First-principles data

Compound  Case  Method  Remark  Quadrupole coupling C_Q of ¹¹⁵In [MHz]
amorphous InGaZnO4 (cooled at 270 K/ps)  In atom (bonded to 6 O; 2.68 Å from the defect) at an O vacancy holding one H (charge +1; as H on metal; the missing O was bonded to 2 In and 2 Zn; nearest metals Zn at 1.8 Å, Zn at 1.8 Å, In at 2.6 Å, In at 2.7 Å and Ga at 2.8 Å)  LAK on r2SCAN geometries  such values missed their lab check, which had only other elements; a learned potential made the glass  327